Calculated properties

1. Y5Ir2In4 [#55]: r²SCAN bulk elastic modulus 77 GPa
2. Na2TeO4 [#60]: r²SCAN bulk elastic modulus 72 GPa